r2SCAN+rVV10 shifted to the HSE06 gap run on C30H28F4N12O6 in P-1 finished: onset of direct absorption at 1 per μm = 4.14 eV, calculated onset above band gap = 0.21 eV, onset of direct absorption at 10 per μm = 5.19 eV, direct absorption at 589 nm = 0.00 per μm, efficiency of an ideal solar cell 0.5 μm thick by direct absorption = 0.0 %